First-principles data

Q: What does DFT (r2SCAN) give for YNi$_{2}$Al in Pmma, #51?
A: The formation enthalpy is -0.52 eV atom⁻¹.

Q: What does DFT (r2SCAN) give for ScHf3Pt12 in P4/mmm?
A: The formation enthalpy is -1.16 eV atom⁻¹.

Task: estimate the DFT (r2SCAN) result for Bi6SnO12 in R-3.
Answer: formation enthalpy -1.24 eV atom⁻¹

Q: What does r2SCAN+rVV10 give for Rb$_{3}$Ac$_{3}$ThSe$_{8}$ in R-3m, #166?
A: The formation enthalpy is -2.06 eV atom⁻¹.

Q: What does DFT (r2SCAN) give for VRhPt$_{6}$ in P4/mmm, #123?
A: The formation enthalpy is -0.28 eV atom⁻¹.

Q: What does DFT (r2SCAN) give for W10GeSi5 in I422?
A: The formation enthalpy is -0.08 eV atom⁻¹.

Task: estimate the DFT (r2SCAN) result for La3NiAl in P42/mnm.
Answer: formation enthalpy -0.27 eV atom⁻¹

Task: estimate the DFT (r2SCAN) result for Na$_{2}$AgRuF$_{8}$ in Cmmm, #65.
Answer: formation enthalpy -2.22 eV atom⁻¹

Task: estimate the DFT (r2SCAN) result for Ta$_{2}$RhAu in P4mm, #99.
Answer: formation enthalpy -0.32 eV atom⁻¹

Q: What does r2SCAN+U give for K3Co2PaO6 in C2/m?
A: The formation enthalpy is -2.20 eV atom⁻¹.

Task: estimate the DFT (r2SCAN) result for K4Pm3AcO8 in R-3m.
Answer: formation enthalpy -2.84 eV atom⁻¹

Q: What does DFT (r2SCAN) give for LaRh$_{4}$B in P6/mmm, #191?
A: The formation enthalpy is -0.57 eV atom⁻¹.

Task: estimate the r2SCAN+rVV10 result for La3GaTe6 in Cmc21.
Answer: formation enthalpy -1.47 eV atom⁻¹

Task: estimate the DFT (r2SCAN) result for Sr$_{2}$Ir$_{2}$Ga in C2/c, #15.
Answer: formation enthalpy -0.50 eV atom⁻¹

Q: What does r2SCAN+U+rVV10 give for FrKMnCl$_{4}$ in P2$_{1}$/m, #11?
A: The formation enthalpy is -1.98 eV atom⁻¹.

Task: estimate the r2SCAN+U result for K2MnSn3O8 in R3m.
Answer: formation enthalpy -1.94 eV atom⁻¹

Task: estimate the DFT (r2SCAN) result for Nb$_{2}$Au in P4/nmm, #129.
Answer: formation enthalpy -0.14 eV atom⁻¹

Task: estimate the DFT (r2SCAN) result for MnPd$_{4}$Sn in C2/m, #12.
Answer: formation enthalpy -0.47 eV atom⁻¹

Task: estimate the r2SCAN+rVV10 result for Ba$_{3}$GeS$_{5}$ in I4/mcm, #140.
Answer: formation enthalpy -1.89 eV atom⁻¹

Q: What does DFT (r2SCAN) give for ZrPdAl$_{5}$ in P4/mmm, #123?
A: The formation enthalpy is -0.55 eV atom⁻¹.

Task: estimate the r2SCAN+rVV10 result for TaRhSe$_{4}$ in Pmn2$_{1}$, #31.
Answer: formation enthalpy -0.79 eV atom⁻¹

Q: What does r2SCAN+U give for K3AgCo2F9 in C2/m?
A: The formation enthalpy is -2.47 eV atom⁻¹.

Q: What does DFT (r2SCAN) give for Ti$_{2}$WRh$_{9}$ in R3m, #160?
A: The formation enthalpy is -0.55 eV atom⁻¹.

Task: estimate the DFT (r2SCAN) result for beta-ErH2 in Fm-3m.
Answer: formation enthalpy -0.81 eV atom⁻¹
As measured, it has a formation enthalpy of -220.1 kJ/mol.

Task: estimate the DFT (r2SCAN) result for Hf$_{5}$CN$_{4}$ in I4/m, #87.
Answer: formation enthalpy -1.77 eV atom⁻¹

Task: estimate the r2SCAN+rVV10 result for K2PaNp2S6 in C2/m.
Answer: formation enthalpy -1.92 eV atom⁻¹

Q: What does r2SCAN+U give for Ca$_{2}$CrO$_{4}$Cl in Pbcm, #57?
A: The formation enthalpy is -2.71 eV atom⁻¹.

Q: What does r2SCAN+U give for Sr$_{3}$Mn$_{2}$PuO$_{9}$ in P-3m1, #164?
A: The formation enthalpy is -2.78 eV atom⁻¹.

Task: estimate the r2SCAN+rVV10 result for NiMn$_{2}$Te$_{3}$ in P2$_{1}$/m, #11.
Answer: formation enthalpy -0.41 eV atom⁻¹

Task: estimate the DFT (r2SCAN) result for Sc$_{4}$SiN$_{3}$ in P6$_{3}$/mmc, #194.
Answer: formation enthalpy -1.78 eV atom⁻¹

Q: What does DFT (r2SCAN) give for Cu$_{6}$Ga$_{6}$Sn in Immm, #71?
A: The formation enthalpy is -0.01 eV atom⁻¹.

Task: estimate the r2SCAN+rVV10 result for CsSrPrBr$_{6}$ in P-31c, #163.
Answer: formation enthalpy -2.19 eV atom⁻¹